DFT results

| Crystal | Space group | System | Method | Remark | Result |
|---|---|---|---|---|---|
| monoclinic Cd₄S₃Te | #8 | (010) surface plane, 6.4 Å thick | HSE06 | - | theoretical smallest direct gap 2.708 eV |
| hexagonal Y₃CuSiS₇ | #173 | antimony at the sulfur position (site 2 of 3), 1-in-14 replacement | LDA | doubtful: the moment doesn't fit the electron count, so bands are partly filled on this k-mesh | net spin moment of the cell 0.701 μB; largest spin moment on one atom 0.327 μB |
| Ta2CrSe4Te2 | P3m1 | Cl substituting for Se (site 4 of 4), 25% Cl | rVV10 | not the ground state; doubtful | lattice constant a 3.462 Å; lattice constant c 20.45 Å; mean distance from the doped site to its 3 nearest neighbours 2.588 Å; change in volume per atom -2.430 % |
| orthorhombic ZrPd₂Cu | #59 | (100) surface plane, 4.6 Å thick | r2SCAN | - | surface energy 1.57 J/m2 |
| trigonal In₄Ga₄P₃As₅ | #156 | aluminum at the gallium position (site 3 of 4), 1-in-12 replacement | PBEsol | - | substitution energy -0.26 eV |
| rhombohedral Te₂Se | #160 | neutral tellurium vacancy (6-fold site), Te-rich environment, 48 atoms per supercell | rVV10 | - | formation energy 0.72 eV |
| L12 TiAl₃ | - | (111) surface plane, 6.8 Å thick | PET-OMAD-S (machine-learned potential) | - | surface energy 1.20 J/m2 |
| tetragonal SrIrCoB₂ | #119 | (100) surface plane, 3.7 Å thick | r2SCAN | doubtful | density of states within about 0.2 eV of the Fermi level 0.511 states/eV per atom |